Simulation summary

Task: estimate the transition-state theory with Eckart tunneling on ωB97M-V//ωB97X-D3(BJ) result for Ta(CH<sub>3</sub>O)<sub>5</sub> + N<sub>2</sub>H<sub>4</sub> → Ta(NH<sub>2</sub>NH)(CH<sub>3</sub>O)<sub>4</sub> + CH<sub>3</sub>OH (gas-phase protonolysis) (remark: this method missed its lab check on rates).
Answer: high-pressure-limit log₁₀(reaction efficiency per collision) at 100 °C -7.4, high-pressure-limit log₁₀(reaction efficiency per collision) at 200 °C -7.1, high-pressure-limit log₁₀(reaction efficiency per collision) at 300 °C -6.9 and high-pressure-limit log₁₀(reaction efficiency per collision) at 400 °C -6.7

Task: estimate the transition-state theory with Eckart tunneling on ωB97M-V//ωB97X-D3(BJ) result for the gas-phase protolysis Hf(N(CH3)2)4 + (CH3)3CNH2 → Hf((CH3)3CNH)(N(CH3)2)3 + HN(CH3)2 (remark: this method missed its lab check on rates).
Answer: high-pressure-limit log₁₀(reaction efficiency per collision) at 100 °C -7.3, high-pressure-limit log₁₀(reaction efficiency per collision) at 200 °C -7.2, high-pressure-limit log₁₀(reaction efficiency per collision) at 300 °C -7.1 and high-pressure-limit log₁₀(reaction efficiency per collision) at 400 °C -7.0

Q: What does transition-state theory with Eckart tunneling on ωB97M-V//ωB97X-D3(BJ) give for the gas-phase silylation Ir(hfac)(CO)2 + SiH4 → Ir(SiH3)(CO)2 + Hhfac (Hhfac: hexafluoroacetylacetone (enol), hfac: hexafluoroacetylacetonate) (remark: not checked against measurements)?
A: The high-pressure-limit log₁₀(reaction efficiency per collision) at 100 °C is -16.0, the high-pressure-limit log₁₀(reaction efficiency per collision) at 200 °C is -12.5, the high-pressure-limit log₁₀(reaction efficiency per collision) at 300 °C is -10.9 and the high-pressure-limit log₁₀(reaction efficiency per collision) at 400 °C is -9.8.

Q: What does transition-state theory with Eckart tunneling on ωB97M-V//ωB97X-D3(BJ) give for the gas-phase ligand exchange Nb(N(CH<sub>3</sub>)<sub>2</sub>)5 + SiH<sub>2</sub>Cl<sub>2</sub> → Nb(N(CH<sub>3</sub>)<sub>2</sub>)4Cl + SiH<sub>2</sub>ClN(CH<sub>3</sub>)<sub>2</sub> (remark: not checked against measurements)?
A: The high-pressure-limit log₁₀(reaction efficiency per collision) at 100 °C is -10.4, the high-pressure-limit log₁₀(reaction efficiency per collision) at 200 °C is -9.8, the high-pressure-limit log₁₀(reaction efficiency per collision) at 300 °C is -9.4 and the high-pressure-limit log₁₀(reaction efficiency per collision) at 400 °C is -9.2.

Q: What does transition-state theory with Eckart tunneling on ωB97M-V//ωB97X-D3(BJ) give for Ni(CH<sub>2</sub>CHCH<sub>2</sub>)<sub>2</sub> + HI → Ni(CH<sub>2</sub>CHCH<sub>2</sub>)I + CH<sub>3</sub>CHCH<sub>2</sub> (gas-phase protonolysis) (remark: this method missed its lab check on rates)?
A: The high-pressure-limit log₁₀(reaction efficiency per collision) at 100 °C is -6.4, the high-pressure-limit log₁₀(reaction efficiency per collision) at 200 °C is -5.8, the high-pressure-limit log₁₀(reaction efficiency per collision) at 300 °C is -5.4 and the high-pressure-limit log₁₀(reaction efficiency per collision) at 400 °C is -5.2.

Task: estimate the transition-state theory with Eckart tunneling on ωB97M-V//ωB97X-D3(BJ) result for the gas-phase silylation reaction InF<sub>3</sub> + Si<sub>2</sub>Cl<sub>6</sub> → In(SiCl<sub>3</sub>)F<sub>2</sub> + SiCl<sub>3</sub>F (remark: not checked against measurements).
Answer: high-pressure-limit log₁₀(reaction efficiency per collision) at 100 °C -5.6, high-pressure-limit log₁₀(reaction efficiency per collision) at 200 °C -5.6, high-pressure-limit log₁₀(reaction efficiency per collision) at 300 °C -5.5 and high-pressure-limit log₁₀(reaction efficiency per collision) at 400 °C -5.5

Q: What does transition-state theory with Eckart tunneling on ωB97M-V//ωB97X-D3(BJ) give for the gas-phase ligand exchange Pt(CH3)2(CO)2 + SiH3N(CH3)2 → Pt(N(CH3)2)(CH3)(CO)2 + SiH3CH3 (remark: not checked against measurements)?
A: The high-pressure-limit log₁₀(reaction efficiency per collision) at 100 °C is -34.1, the high-pressure-limit log₁₀(reaction efficiency per collision) at 200 °C is -28.5, the high-pressure-limit log₁₀(reaction efficiency per collision) at 300 °C is -24.9 and the high-pressure-limit log₁₀(reaction efficiency per collision) at 400 °C is -22.3.

Task: estimate the transition-state theory with Eckart tunneling on ωB97M-V//ωB97X-D3(BJ) result for the gas-phase ligand exchange Rh(EtCp)(CO)2 + Al(CH3)3 → Rh(CH3)(CO)2 + Al(EtCp)(CH3)2 (remark: not checked against measurements; one step's saddle wasn't found in DFT).
Answer: high-pressure-limit log₁₀(reaction efficiency per collision) at 100 °C -20.3, high-pressure-limit log₁₀(reaction efficiency per collision) at 200 °C -16.4, high-pressure-limit log₁₀(reaction efficiency per collision) at 300 °C -14.5 and high-pressure-limit log₁₀(reaction efficiency per collision) at 400 °C -13.3

Q: What does transition-state theory with Eckart tunneling on ωB97M-V//ωB97X-D3(BJ) give for the gas-phase abstraction Rh(C2H4)2(acac) + Br → Rh(CH3C(O)CHC(CH2)O)(C2H4)2 + HBr (acac: acetylacetonate) (remark: not checked against measurements; the pair may be trapped as a complex)?
A: The high-pressure-limit log₁₀(reaction efficiency per collision) at 100 °C is -8.2, the high-pressure-limit log₁₀(reaction efficiency per collision) at 200 °C is -6.9, the high-pressure-limit log₁₀(reaction efficiency per collision) at 300 °C is -6.1 and the high-pressure-limit log₁₀(reaction efficiency per collision) at 400 °C is -5.5.

Task: estimate the transition-state theory with Eckart tunneling on ωB97M-V//ωB97X-D3(BJ) result for the gas-phase protolysis SnCl4 + PH3 → Sn(PH2)Cl3 + HCl (remark: this method missed its lab check on rates).
Answer: high-pressure-limit log₁₀(reaction efficiency per collision) at 100 °C -20.3, high-pressure-limit log₁₀(reaction efficiency per collision) at 200 °C -16.8, high-pressure-limit log₁₀(reaction efficiency per collision) at 300 °C -14.4 and high-pressure-limit log₁₀(reaction efficiency per collision) at 400 °C -12.7

Q: What does transition-state theory with Eckart tunneling on ωB97M-V//ωB97X-D3(BJ) give for the bimolecular oxidative-addition reaction between RhCl₃(g) and Cl₂(g) producing RhCl₅(g) (remark: this method missed its lab check on rates; a ground state's spin is unsure; part of the path wasn't followed, so the barrier may be higher; needs a change of spin, so may be far slower; another path, which needs no crossing of spins, may set the rate; may be far slower at low pressure)?
A: The log_10 P<sub>rxn</sub> per collision (triplet PES, T = 100 °C, high-pressure limit) is -10.7, the log_10 P<sub>rxn</sub> per collision (triplet PES, T = 200 °C, high-pressure limit) is -9.2, the log_10 P<sub>rxn</sub> per collision (triplet PES, T = 300 °C, high-pressure limit) is -8.3 and the log_10 P<sub>rxn</sub> per collision (triplet PES, T = 400 °C, high-pressure limit) is -7.6.

Task: estimate the transition-state theory with Eckart tunneling on ωB97M-V//ωB97X-D3(BJ) result for the gas-phase ligand-exchange reaction IrCl(CO)<sub>3</sub> + SiH<sub>2</sub>Cl<sub>2</sub> → IrH(CO)<sub>3</sub> + SiHCl<sub>3</sub> (remark: not checked against measurements).
Answer: high-pressure-limit log₁₀(reaction efficiency per collision) at 100 °C -9.6, high-pressure-limit log₁₀(reaction efficiency per collision) at 200 °C -8.9, high-pressure-limit log₁₀(reaction efficiency per collision) at 300 °C -8.4 and high-pressure-limit log₁₀(reaction efficiency per collision) at 400 °C -8.0